adlayer of ZrCp on Si-terminated ZrSi2(021) (axes c < a < b), surface cell area 1.53 nm² by rev-vdW-DF2 (remark: at best metastable in rev-vdW-DF2; a forced packing, past saturation) => work function Φ at 6.6 nm⁻² 3.85 eV, average Bader charge per adsorbate at a coverage of 6.6 nm⁻² 0.48 e
SiCl₄ adsorbed on OH-terminated amorphous Ta₂O₅ (4.7 OH nm⁻²), coverage 0.79 per nm², reacted: split into SiCl3 (on O) and Cl (unbound), 1 Si-Cl bond opened by HSE06-D3//r2SCAN+rVV10 (remark: not checked against measurements; one small patch, and a learned potential made the glass; the surface is metastable, as it has a lower form; other products may be lower) => reactive adsorption energy relative to the gas-phase molecule (negative = exothermic) -1.97 eV
boron–platinum neutral-atom pair in isolation, lowest electronic state found, unrestricted calculation by scalar-relativistic Hartree-Fock (remark: unlike r2SCAN's) => net number of unpaired electrons at 0.3 Å 3
HfO2/SiO2 on Si(110), Si atom (bonded to 3 Si at 2.37 to 2.39 Å; 3.8 Å from the defect's centre; 0.3 Å into the Si from the Si/SiO2 interface at the channel's lower face) at interstitial H (charge -1; 2.3 Å into the amorphous SiO2 from the SiO2/HfO2 interface nearest the channel's lower face) in a stack by r2SCAN ΔSCF on HSE06 geometries (remark: atoms' shifts narrowly missed their lab check; one small model of the interface; a bond of the stack has broken; the frozen core made Si's shifts 12% too large in test molecules) => Si 2p core-level binding-energy shift ΔEB from the average peak position inside the pristine silicon -1.32 eV
InGaZnO₄ (amorphous, low density, 5.24 g/cm³), Ga atom (bonded to 4 O; 3.26 Å from the defect) at an O vacancy (charge +2; the missing O was bonded to 2 Ga and 1 Zn; nearest metals Ga at 2.2 Å, Zn at 2.3 Å, Ga at 2.6 Å, Zn at 3.0 Å and Ga at 3.3 Å) by HSE06 on r2SCAN geometries (remark: such values missed their lab check; a learned potential made the glass; the structure isn't a minimum in HSE06; includes a lasting rearrangement of the glass) => ⁷¹Ga C_Q 12.8 MHz
wurtzite GaN with Sc on 41.7% of the cation sites, (0001) film at +2% biaxial strain, one quasi-random Ga28Sc20N48 cell, single domain by r²SCAN (remark: not checked against measurements) => piezoelectric tensor element e33 2.72 C m⁻², piezoelectric tensor element e31 -0.46 C m⁻², piezoelectric tensor element e15 -0.11 C m⁻², substrate-clamped piezoelectric coefficient (e31,f) -2.53 C m⁻²
aqueous [WO(C4H4O6)(OH)2(H2O)], distorted octahedral, singlet, ligand bound by 1 alcohol O and 1 carboxyl O, protonated at alcohol O and carboxyl O; ligand, in any protonation state: L-tartrate by ωB97M-V/SMD//B3LYP-D4 with no outer waters => HOMO eigenvalue -10.450 eV, E(LUMO) (may correspond to a diffuse state) -0.091 eV, ΔG_solv (implicit solvent) -171.5 kJ/mol, dipole magnitude 14.78 D
MFM capacitor at V = 0 (film: Pca21 Hf₀.₅Zr₀.₅O₂ (111), both electrodes: Ru (0001)), 8 cation planes thick, ordered alloy, hcp Ru strained to fit the film, abrupt single-domain model, polarization counted from cubic fluorite, planes counted from the interface that the polarization points away from by r2SCAN+rVV10 (remark: not checked against measurements) => average atoms-in-molecules (AIM) charge per cation in cation layer 1 2.57 e, average atoms-in-molecules (AIM) charge per cation in cation layer 2 2.67 e, average atoms-in-molecules (AIM) charge per cation in cation layer 3 2.67 e, average atoms-in-molecules (AIM) charge per cation in cation layer 4 2.67 e, average atoms-in-molecules (AIM) charge per cation in cation layer 5 2.67 e, average atoms-in-molecules (AIM) charge per cation in cation layer 6 2.67 e